Calculated properties

## AgIn2SbTe2 (I-4m2)
QSGW with the vertex results
bandgap Eg (QSGW + vertex): 0.62 eV
smallest direct gap in vertex-corrected quasiparticle self-consistent GW: 0.62 eV